AlB2-type VB2 (space group P6/mmm), N_i^× center, 24 atoms per supercell by DFT (PBEsol) => DOS within ~0.4 eV of EF 0.393 states/eV per atom
Rh4TiCa2As3 (space group P-4m2) by DFT (PBEsol) => DOS within ~0.4 eV of EF 0.590 states/eV per atom
Cu4HfMg (space group F-43m), Pd_Cu center, 1 in every 16 substituted by HSE06 hybrid DFT => DOS within ~0.4 eV of EF 0.363 states/eV per atom
Pt4WMo (space group C2/m) by r2SCAN meta-GGA => DOS within ~0.4 eV of EF 0.531 states/eV per atom, mixing enthalpy with respect to Immm WPt2 and Immm MoPt2 -1.708 meV per atom
AlGaCu2Pd2Zr2 (space group P-4m2), Vac_Cu^× center, 32 atoms per supercell by optPBE-vdW => DOS within ~0.4 eV of EF 0.472 states/eV per atom
Pt3CoTi4Si4 (space group Pm) by r2SCAN meta-GGA => DOS within ~0.4 eV of EF 0.531 states/eV per atom
Pt5Mg2Sb (space group Pbam), Vac_Mg^× center, 32 atoms per supercell by HSE06 hybrid DFT => DOS within ~0.4 eV of EF 0.241 states/eV per atom
NiTi4Ge3 (space group I4/mcm) by HSE06 hybrid DFT => DOS within ~0.4 eV of EF 0.429 states/eV per atom, DOS spin polarization near EF -3.44 %, largest local magnetic moment (spin contribution) 0.707 μ_B